{"formula": "CrAl", "sg": "Fd-3m", "case": "+1.5% biaxial strain in the (110) plane", "xc": "PBEsol+DMFT", "largest lasting moment of a d shell in the paramagnet [μB]": 0.174, "largest instantaneous moment of a d shell [μB]": 2.002, "mass enhancement of the quasiparticles": 1.309}
{"formula": "C4CrNb2Zr", "sg": "R3m", "xc": "PBEsol+DMFT", "largest lasting moment of a d shell in the paramagnet [μB]": 1.606, "largest instantaneous moment of a d shell [μB]": 2.393}
{"formula": "YFeGa", "sg": "P4/nmm", "xc": "PBEsol+DMFT", "largest lasting moment of a d shell in the paramagnet [μB]": 0.505, "largest instantaneous moment of a d shell [μB]": 1.824, "mass enhancement of the quasiparticles": 1.389}
{"formula": "Ga7Ni2Sc", "sg": "I4/mmm", "case": "lattice fixed to that of ScPt2Ga7", "xc": "PBEsol+DMFT", "largest lasting moment of a d shell in the paramagnet [μB]": 0.009, "largest instantaneous moment of a d shell [μB]": 0.991, "mass enhancement of the quasiparticles": 1.069}
{"formula": "AuNi2Sn4", "sg": "R-3m", "xc": "PBEsol+DMFT", "largest lasting moment of a d shell in the paramagnet [μB]": 0.033, "largest instantaneous moment of a d shell [μB]": 0.952, "mass enhancement of the quasiparticles": 1.112}
{"formula": "Fe3Ni", "sg": "Immm", "xc": "PBEsol+DMFT", "largest lasting moment of a d shell in the paramagnet [μB]": 1.959, "largest instantaneous moment of a d shell [μB]": 2.434}
{"formula": "MnS4Y2", "sg": "Fd-3m", "case": "+3% axial strain along [001] at fixed cross-section", "xc": "PBEsol+DMFT", "largest lasting moment of a d shell in the paramagnet [μB]": 4.772, "largest instantaneous moment of a d shell [μB]": 4.796}
{"formula": "Au2PdY4Zn", "sg": "R-3m", "xc": "PBEsol+DMFT", "largest lasting moment of a d shell in the paramagnet [μB]": 0.021, "largest instantaneous moment of a d shell [μB]": 0.729, "mass enhancement of the quasiparticles": 1.001}
{"formula": "Ge3V5", "sg": "P63/mcm", "case": "under biaxial strain of +1.5% in the (0001) plane", "xc": "PBEsol+DMFT", "largest lasting moment of a d shell in the paramagnet [μB]": 0.699, "largest instantaneous moment of a d shell [μB]": 2.061, "mass enhancement of the quasiparticles": 1.618}
{"formula": "CaFe4Ge4La", "sg": "P4/mmm", "xc": "PBEsol+DMFT", "largest lasting moment of a d shell in the paramagnet [μB]": 1.642, "largest instantaneous moment of a d shell [μB]": 2.271, "mass enhancement of the quasiparticles": 3.474}
{"formula": "CoGe", "sg": "P63/mmc", "case": "input structure in space group P63/mmc", "xc": "PBEsol+DMFT", "largest lasting moment of a d shell in the paramagnet [μB]": 0.124, "largest instantaneous moment of a d shell [μB]": 1.368, "mass enhancement of the quasiparticles": 1.318}
{"formula": "Ga4Mn5Zn", "sg": "P4/mmm", "case": "under biaxial strain of +2.4% in the (001) plane", "xc": "PBEsol+DMFT", "largest lasting moment of a d shell in the paramagnet [μB]": 2.720, "largest instantaneous moment of a d shell [μB]": 3.067}
{"formula": "Ga3Ni12Ru", "sg": "P4/mmm", "xc": "PBEsol+DMFT", "largest lasting moment of a d shell in the paramagnet [μB]": 0.449, "largest instantaneous moment of a d shell [μB]": 1.582, "mass enhancement of the quasiparticles": 1.681}
{"formula": "Fe4Pd4Pt5", "sg": "I4/m", "xc": "PBEsol+DMFT", "largest lasting moment of a d shell in the paramagnet [μB]": 2.808, "largest instantaneous moment of a d shell [μB]": 2.967}
{"formula": "CsCl-type CoSi", "case": "uniaxially strained by -1% along [111]", "xc": "PBEsol+DMFT", "largest lasting moment of a d shell in the paramagnet [μB]": 0.252, "largest instantaneous moment of a d shell [μB]": 1.310, "mass enhancement of the quasiparticles": 1.428}
{"formula": "AuNi9Sn2", "sg": "P4/mmm", "xc": "PBEsol+DMFT", "largest lasting moment of a d shell in the paramagnet [μB]": 0.290, "largest instantaneous moment of a d shell [μB]": 1.020, "mass enhancement of the quasiparticles": 1.829}
{"formula": "Nb2CSTe", "sg": "P3m1", "xc": "PBEsol+DMFT", "largest lasting moment of a d shell in the paramagnet [μB]": 0.086, "largest instantaneous moment of a d shell [μB]": 1.691, "mass enhancement of the quasiparticles": 1.059}
{"formula": "CrPt3Si4Y2", "sg": "P-4m2", "xc": "PBEsol+DMFT", "largest lasting moment of a d shell in the paramagnet [μB]": 2.811, "largest instantaneous moment of a d shell [μB]": 3.229}
{"formula": "Cu2Ni7", "sg": "P-31m", "case": "pressurized to 8 GPa", "xc": "PBEsol+DMFT", "largest lasting moment of a d shell in the paramagnet [μB]": 0.296, "largest instantaneous moment of a d shell [μB]": 1.021, "mass enhancement of the quasiparticles": 2.101}
{"formula": "Ge2Mn2Tm", "sg": "I4/mmm", "xc": "PBEsol+DMFT", "largest lasting moment of a d shell in the paramagnet [μB]": 2.196, "largest instantaneous moment of a d shell [μB]": 2.775}
{"formula": "CdCo2MgTe4", "sg": "I-4m2", "xc": "PBEsol+DMFT", "largest lasting moment of a d shell in the paramagnet [μB]": 1.319, "largest instantaneous moment of a d shell [μB]": 1.715, "mass enhancement of the quasiparticles": 3.588}
{"formula": "Ni2PdPt2Ru", "sg": "I-4m2", "xc": "PBEsol+DMFT", "largest lasting moment of a d shell in the paramagnet [μB]": 0.301, "largest instantaneous moment of a d shell [μB]": 1.597, "mass enhancement of the quasiparticles": 1.502}
{"formula": "AuCu2GaSe4", "sg": "I-42m", "case": "under biaxial strain of +2% in the (100) plane", "xc": "PBEsol+DMFT", "largest lasting moment of a d shell in the paramagnet [μB]": 0.014, "largest instantaneous moment of a d shell [μB]": 0.370, "mass enhancement of the quasiparticles": 1.004}
{"formula": "BaMnO3", "sg": "P-3m1", "xc": "PBEsol+DMFT", "remark": "not the ground state", "largest lasting moment of a d shell in the paramagnet [μB]": 2.978, "largest instantaneous moment of a d shell [μB]": 3.179}